interstitial Cu in amorphous SiOCN containing 11% H, charge +2, mean over cells' lowest sites | DFT (r2SCAN) (remark: this method missed its lab check; the glass is a bond-switching model) | distance between Cu and the closest atom: 1.98 angstrom
gas-phase dissociation Ru(chd)(CO)2⁺ → Ru(CO)2⁺ + chd, chd: 1,3-cyclohexadiene | ωB97M-V//ωB97X-D3(BJ) (remark: not checked against measurements) | fragmentation energy at 0 K: 3.21 eV
a-Ga-Zn-O (cation ratio Ga:Zn = 1:1), O atom (bonded to 2 Ga and 1 Zn; 3.00 Å from the defect) at an O vacancy (charge 0; the missing O was bonded to 3 Ga; nearest metals Ga at 1.5 Å, Ga at 1.7 Å, Ga at 2.7 Å, Zn at 3.1 Å and Zn at 3.2 Å) | LAK on r2SCAN geometries (remark: such values missed their lab check; a learned potential made the glass) | nuclear quadrupole coupling constant C_Q of ¹⁷O: 4.42 MHz
Sr-doped wurtzite ZnO with Sr on 4.17% of cation sites, stress-free, one quasi-random Zn46Sr2O48 cell, single domain | hybrid DFT (HSE06) (remark: not checked against measurements) | piezoelectric modulus e33: 1.19 C/m2 | piezoelectric modulus e31: -0.56 C/m2 | piezoelectric modulus e15: -0.44 C/m2 | thin-film piezoelectric stress constant e31,f (clamped): -1.16 C/m2
L12 MgAg3, r2SCAN structure | DFT (r2SCAN) | specific Sharvin conductance, (001) plane: 0.834 ×10¹⁵ S/m² | specific Sharvin conductance, (110) plane: 0.899 ×10¹⁵ S/m² | specific Sharvin conductance, (111) plane: 0.880 ×10¹⁵ S/m²
GaN (wurtzite), Mg content 16.7% and Si content 16.7% of cation sites, (0001) film at -2% biaxial strain, one quasi-random Ga32Mg8Si8N48 cell | DFT-LDA (remark: the same calculation in r2SCAN+rVV10 missed its lab check) | electronic dielectric constant in the basal plane: 5.20 | ion-clamped dielectric constant parallel to c: 5.52
an O vacancy with added S near the interface of amorphous SiO2 on amorphous InGaZnO4, 0.8 Å into the amorphous InGaZnO4 from interface 1 | DFT (r2SCAN) (remark: one site in one model; a lower structure may be missing; includes a wider rearrangement of the stack; an unsure charge correction; not checked against measurements) | binding energy of S relative to a free S atom (positive if bound), Fermi level at the VBM of amorphous InGaZnO4: 3.99 eV | energy required to remove the S atom to a free atom, with the Fermi level at midgap of amorphous InGaZnO4: 2.48 eV
clean Ir(111), surface Ir atom (bonded to 9 Ir, and to N of the adsorbate; 0.2 Å above the adsorbate-free surface's top heavy atom) beside reacted N2O (split into N2 (on Ir) and O (on Ir)), coverage 0.98 per nm² | PBEsol ΔSCF on r2SCAN+rVV10 geometries (remark: other products may be lower) | Ir 4f7/2 BE (vs. E_F, one-point calibration to experiment): 60.88 eV | Ir 4f7/2 binding energy shift relative to the substrate peak: 0.07 eV
In-Ga-Zn oxide (amorphous, 4:2:3 metal atomic ratio), O atom (bonded to 1 In, 1 Ga and 1 Zn at 1.85 to 2.18 Å), defect-free, quenched sample 4 | HSE06 on r2SCAN geometries (remark: such values missed their lab check; a learned potential made the glass) | nuclear quadrupole coupling constant C_Q of ¹⁷O: 4.92 MHz
the gas-phase dissociative electron attachment e⁻ + SeEtF → SeF + C2H5⁻ | B2GP-PLYP-D3(BJ)//ωB97X-D3(BJ) (remark: not checked against measurements) | 0 K thermochemical threshold energy: 2.96 eV
elementary step MoO2I2* + * → MoO2I* + I* on tetragonal MoSi2(112) with Si termination | r2SCAN+rVV10//rev-vdW-DF2 (remark: the same calculation in rev-vdW-DF2 missed its lab check; the barrier may be too low, as DFT didn't follow the whole path) | transition-state energy relative to the gas-phase reactant: -3.58 eV
a-In-Ga-O (cation ratio In:Ga = 1:1), O atom (neighbours Ga at 1.85 Å (which has 4 O), Ga at 1.86 Å (3 O), In at 2.16 Å (5 O); 2.89 Å from the defect) at an O vacancy (charge +1; the missing O was bonded to 3 Ga; nearest metals Ga at 2.0 Å, Ga at 2.0 Å, Ga at 2.4 Å, In at 3.4 Å and Ga at 3.7 Å) | HSE06 on r2SCAN geometries (remark: not checked against measurements; a learned potential made the glass; it may ionize in a larger cell; this form is never the stable one in HSE06) | Fermi contact coupling A_iso of ¹⁷O: -98.0 MHz | ¹⁷O hyperfine coupling A_xx (smallest-magnitude principal value): -90.0 MHz | principal ¹⁷O hyperfine coupling constant of intermediate magnitude: -91.0 MHz | largest-magnitude principal value of the ¹⁷O hyperfine tensor: -115 MHz
clean Si0.5Ge0.5(001)-(2×1) at the in-plane lattice constant of Si (−2.0% strain), reaction SiH3CH3(g) → SiH2CH3* + H* (dissociative adsorption; SiH2CH3 goes to the Si atom and H to the Ge atom) at the two atoms of one dimer (bare Si and bare Ge), 2.36 nm² cell | RPBE//r2SCAN+rVV10 (remark: r2SCAN+rVV10 missed its lab check on barriers; one random arrangement of the alloy) | activation energy with respect to the adsorbed reactant: 0.49 eV | saddle-point energy relative to the separated reactants: 0.66 eV | reverse reaction barrier: 1.85 eV | overall energy barrier (largest rise from any state to a later one): 0.66 eV
hydrogenated amorphous silicon carbonitride (SiCN:H) with 39% H (modelled as Si36N22C28H54), reaction Si-H + HF → Si-F + H2 of one molecule with one Si-H bond, at one 1.5 Å bond picked as typical, with the attacked Si bonded to 1 H, 1 N and 2 C, and the leaving H to 1 Si | r2SCAN+rVV10 (remark: the glass is a bond-switching model) | change in zero-point energy on forming the prereaction complex from the gas-phase molecule and the empty glass: 0.07 eV | change in zero-point energy from the isolated gas molecule and empty glass to the transition state: -0.02 eV | ZPVE correction to the reaction energy (free molecule and guest-free glass as reactants, by-product released to the gas phase): -0.15 eV
free-standing monolayer antimonene (buckled honeycomb) | hybrid DFT (HSE06) (remark: such values missed their lab check) | energy of the top of the valence band, referenced to the vacuum level: -5.24 eV
substitutional N at the Ti site 0.8 Å below the Si/Ti-terminated TiSi(210) surface, axes b < c < a, N relaxes off the site | RPBE on rescaled rev-vdW-DF2 geometries (remark: the same calculation in rev-vdW-DF2 missed its lab check on pure metals) | E_form(N_Ti) with respect to NH3(g) − 3/2 H2(g) and solid Ti: 3.59 eV | segregation energy relative to the equivalent site 5.1 Å below the surface (negative if this site is favored): -0.64 eV
fluorinated monoclinic ZrO2(001), with 7.5 bridging F per nm², after adsorbing 1.9 HF per nm², reaction HF(g) → HF(surface, split or whole), 1.07 nm² cell | RPBE//r2SCAN+rVV10 (remark: not checked against measurements) | coverage-averaged reaction energy, 0 → this coverage: -0.90 eV | avg. reaction energy, initial coverage 0.9 nm⁻², final coverage as stated: -0.95 eV
previously adsorbate-free (110) face of InP loaded with 2.0 HBr per square nanometer, removal of one surface atom as InBr3(g), 1.47 nm² cell | HSE06//r2SCAN+rVV10 (remark: not checked against measurements; an upper bound) | E_removal (easiest site found, any ligands from the surface): 3.18 eV
the aqueous oxidation of the Si-H bond of Si(OSiH3)(SiH3)(OH)-H (a cluster model of silicon with oxygen) by HO2⁻, 3 further explicit waters, etchant at 1 mol/L, multistep oxidation | ωB97M-V/C-PCM//B3LYP-D4 (remark: this method missed its lab check; probably too high, as this functional overestimates saddles with a long O-O bond) | ΔG‡ of TS2 measured from the separated reactants at 25 °C (H–O formation with Si–H and O–O scission): 37.9 kJ/mol
amorphous In-Ga-Zn oxide (In:Ga:Zn = 2:1:1), Ga atom (bonded to 4 O at 1.82 to 1.94 Å), defect-free, quenched sample 5 | r2SCAN with semicore states (remark: such values missed their lab check; a learned potential made the glass) | ⁷¹Ga NMR quadrupolar coupling parameter C_Q: -23.1 MHz
gas-phase reaction GeCl → Ge + Cl | r2SCAN-D4//PBE0-D3(BJ) | ΔH_diss(298 K) of the bond: 399.6 kJ/mol
Σ11 (113)[1-10] symmetric tilt grain boundary in rock-salt TiC | RPBE (remark: not checked against measurements) | work of separation, W_sep: 3.99 J/m2
a vacancy of Se beside a vacancy of Se in the same plane in free-standing monolayer 1T-SnSe2 | hybrid DFT (HSE06) (remark: depends on the cell's size; not checked against measurements) | ΔE_f (q = 0, solid Se reference): 2.38 eV | formation energy in charge state 0 with the chemical potentials at the Sn-rich limit: 1.16 eV | formation energy in charge state 0 with the chemical potentials at the Se-rich limit: 2.38 eV
clean W(110), reaction SiPh(OMe)3 → C9H13O3Si* + H* (by C-H scission; SiPh(OMe)3 = trimethoxy(phenyl)silane), 1.13 nm² cell, gas at 10 Pa | transition-state theory on optB88-vdW//r2SCAN+rVV10 (remark: r2SCAN+rVV10 missed its lab check on sticking probabilities; assumes that the H is carried off; crowded by its periodic images; with estimated vibrations) | log10 of the net turnover frequency in s⁻¹ at 150 °C, neglecting competing reactions: 3.6 | log10 of the net turnover frequency in s⁻¹ at 250 °C, neglecting competing reactions: 4.2 | log10 of the net turnover frequency in s⁻¹ at 350 °C, neglecting competing reactions: 4.2 | log10 of the net turnover frequency in s⁻¹ at 450 °C, neglecting competing reactions: 4.1